Computed values

According to r2SCAN+rVV10, the reaction W-O + NH3 → W-NH2 + H-O of one molecule with one W-O bond in glassy WO3 (at one 1.69 Å bond picked as typical, with the attacked W bonded to 6 O, and the leaving O to 1 W, with the molecule beside it, before it reacts) (remark: a learned potential made the glass; other bonds change too; its cells are open ones, with large voids) has a W···O separation of the attacked centre and the leaving atom of 1.70 Å, a distance of the molecule's nitrogen atom from the attacked tungsten atom of 4.19 Å, a distance between the N of the molecule and the transferred H of 1.03 Å and a distance between the leaving-group oxygen and the transferring hydrogen of 2.49 Å.